Calculated properties

trigonal Sn2PtS6 (tin platinum sulfide) in P-3m1 by rVV10 → mean atomic volume 22.0 Å^3/atom
TaNb3P4 in Cm by DFT-HSE06 → formation energy from the elements -1.17 eV per atom